Simulation summary

r2SCAN with HSE06 band edges predicts that a carbon substitutional on phosphorus (CP) in CdBeGe2P4 (I-4, #82) (defect formation energy minimized over growth conditions) has a formation energy in the 0 charge state with the Fermi level at the valence band maximum of 2.87 eV and a formation energy in the -1 charge state with the Fermi level at the valence band maximum of 2.90 eV.

r2SCAN+rVV10 with HSE06 band edges gives a mercury vacancy (VHg) in ordered Mg0.25Hg0.25Cd0.5S (I-42m, #121) (defect formation energy minimized over growth conditions) (remark: further charges may be stable) a formation energy in the +4 charge state with the Fermi level at the valence band maximum of 1.42 eV, a formation energy in the +3 charge state with the Fermi level at the valence band maximum of 1.51 eV, a formation energy in the +2 charge state with the Fermi level at the valence band maximum of 1.45 eV, a formation energy in the 0 charge state with the Fermi level at the valence band maximum of 2.83 eV, a formation energy in the -1 charge state with the Fermi level at the valence band maximum of 3.40 eV and a formation energy in the -2 charge state with the Fermi level at the valence band maximum of 4.63 eV.